{"compound": "MnCoSe2", "space_group": "P-4m2, No. 115", "system": "2D sheet, 2 layers", "method": "HSE06", "remark": "doubtful", "electron affinity [eV]": 4.96}
{"compound": "CeTeCl", "system": "slab model of the (001) surface, about 8 Å thick, with Se for the outermost Te", "method": "HSE06", "remark": "doubtful", "electron affinity [eV]": 4.18}
{"compound": "Rb2ReBr6(110) surface", "space_group": "Fm-3m, No. 225", "system": "11.1 Å film", "method": "HSE06", "remark": "not the ground state", "electron affinity [eV]": 4.11}
{"compound": "BiSF", "space_group": "Pnma, No. 62", "system": "2D sheet, 2 layers", "method": "vdW-DF2", "electron affinity [eV]": 4.38}
{"compound": "Sb2S2Te", "space_group": "R-3m, No. 166", "system": "2D sheet, 2 layers", "method": "PBEsol+D3", "electron affinity [eV]": 4.92}
{"compound": "AlB2P2As", "space_group": "C2", "system": "(100) surface, 15.4 Å film", "method": "r2SCAN+SOC", "electron affinity [eV]": 4.31}
{"compound": "LaYBC2(100) surface", "space_group": "I4mm, No. 107", "system": "7.5 Å film", "method": "r2SCAN", "electron affinity [eV]": 3.64}
{"compound": "ordered SrSe0.8Te0.2(100) surface", "space_group": "I4/m, No. 87", "system": "14.9 Å film", "method": "PBEsol", "electron affinity [eV]": 2.55}
{"compound": "MgCd4Se2Te3", "space_group": "R3m", "system": "(11-20) surface, 8.9 Å film", "method": "LDA", "electron affinity [eV]": 4.05}
{"compound": "CaLa2ZrO6(010) surface", "space_group": "P2_1/c, No. 14", "system": "6.0 Å film", "method": "LDA", "electron affinity [eV]": 2.34}
{"compound": "SrPtO3(110) surface", "space_group": "Cmcm, No. 63", "system": "9.2 Å film", "method": "r2SCAN", "electron affinity [eV]": 4.27}
{"compound": "Cs2GeCl4Br2(101) surface", "space_group": "I4/mmm, No. 139", "system": "11.9 Å film", "method": "AM05", "electron affinity [eV]": 4.34}
{"compound": "Na2PdSe2(100) surface", "space_group": "Cmc2_1, No. 36", "system": "7.4 Å film", "method": "r2SCAN", "electron affinity [eV]": 3.30}
{"compound": "In2Ga2BAs5(100) surface", "space_group": "I-4m2, No. 119", "system": "5.9 Å film", "method": "HISS", "electron affinity [eV]": 4.98}
{"compound": "KBS2", "space_group": "R-3c", "system": "(10-11) surface, 10.7 Å film", "method": "LDA", "electron affinity [eV]": 3.00}
{"compound": "chalcopyrite CuBSe2(110) surface", "space_group": "I-42d, No. 122", "system": "9.3 Å film", "method": "r2SCAN+D3(BJ)-ATM", "electron affinity [eV]": 3.91}
{"compound": "Y2Ge3N4O3(100) surface", "space_group": "P-42_1m, No. 113", "system": "3.9 Å film", "method": "HSEsol", "electron affinity [eV]": 2.42}
{"compound": "CuZrF6", "space_group": "C2/m", "system": "(001) surface, 4.1 Å film", "method": "r2SCAN", "electron affinity [eV]": 7.40}
{"compound": "AcLaS4(010) surface", "space_group": "Cm, No. 8", "system": "7.7 Å film", "method": "PBEsol", "electron affinity [eV]": 2.95}
{"compound": "Zr2TiS4Se2", "space_group": "Cm, No. 8", "system": "2D sheet, 2 layers", "method": "optB88-vdW", "electron affinity [eV]": 5.65}
{"compound": "Ra2TlTaO6(110) surface", "space_group": "Fm-3m, No. 225", "system": "9.0 Å film", "method": "HSE12s", "electron affinity [eV]": 4.63}
{"compound": "La2ZnPtO6(010) surface", "space_group": "P2_1/c, No. 14", "system": "8.6 Å film", "method": "HSE06", "electron affinity [eV]": 4.38}
{"compound": "scheelite-type LuPO4(001) surface", "system": "13.7 Å film", "method": "PBEsol", "electron affinity [eV]": 2.23}
{"compound": "WSSe", "space_group": "Pm, No. 6", "system": "2D sheet, 1 layer", "method": "HSE06+D3(BJ)", "electron affinity [eV]": 3.62}
{"compound": "In2GaPSb2(100) surface", "space_group": "I-4m2, No. 119", "system": "6.6 Å film", "method": "LDA", "electron affinity [eV]": 4.60}
{"compound": "RbNaCdO2(001) surface", "space_group": "C2/c, No. 15", "system": "4.8 Å film", "method": "r2SCAN", "electron affinity [eV]": 1.31}
{"compound": "SrAu2SnS4", "space_group": "I222", "system": "(010) surface, 7.6 Å film", "method": "PBEsol", "electron affinity [eV]": 4.21}
{"compound": "NaReO4(001) surface", "space_group": "I4_1/a, No. 88", "system": "11.5 Å film", "method": "HSE06@PBE", "electron affinity [eV]": 4.06}
{"compound": "BaSI(010) surface", "space_group": "C2/m, No. 12", "system": "9.5 Å film", "method": "r2SCAN", "electron affinity [eV]": 2.78}
{"compound": "LaBiO2Te", "space_group": "I4mm", "system": "(100) surface, 8.1 Å film", "method": "HSE03", "electron affinity [eV]": 2.19}
{"compound": "ordered Mg0.5Cd0.5O(010) surface", "space_group": "Pmmn, No. 59", "system": "9.0 Å film", "method": "HISS", "electron affinity [eV]": 2.60}
{"compound": "IrAsTe(001) surface", "space_group": "P2_1/c, No. 14", "system": "12.4 Å film", "method": "PBEsol", "electron affinity [eV]": 4.61}